Computed values

Task: estimate the r2SCAN result for Rb8K6Si4Te3F24 (#166).
Answer: theoretical VBM–CBM gap 2.74 eV

Q: What does r2SCAN give for Rh7Au5Be10 (R-3m)?
A: The theoretical VBM–CBM gap is 0.00 eV.

Task: estimate the r2SCAN result for UB6O12 (#14).
Answer: theoretical VBM–CBM gap 1.65 eV

Q: What does HSE06 give for BaLa12Sn2TcO24 (#148)?
A: The theoretical VBM–CBM gap is 1.41 eV.

Task: estimate the HSE06+D3 result for CsInBr3 (#14).
Answer: theoretical VBM–CBM gap 1.44 eV

Task: estimate the HSEsol result for Mg8InTe6Se3 (P1).
Answer: theoretical VBM–CBM gap 0.91 eV

Task: estimate the HSE06 result for K4TiSiAs4 (#23).
Answer: theoretical VBM–CBM gap 1.45 eV

Q: What does HSE06 give for Cd3AsI3 (#36)?
A: The theoretical VBM–CBM gap is 2.01 eV.

Q: What does HSE06 give for BTe (#12)?
A: The theoretical VBM–CBM gap is 2.44 eV.

Q: What does DD-r2SCANH with spin-orbit coupling give for ZnBeAlPN4 (#7)?
A: The theoretical VBM–CBM gap is 6.63 eV.

Q: What does HSE06 give for MgCd3Te4 (Amm2)?
A: The theoretical VBM–CBM gap is 1.91 eV.

Q: What does HSE06 give for CuAl5O9 (#147)?
A: The theoretical VBM–CBM gap is 2.94 eV.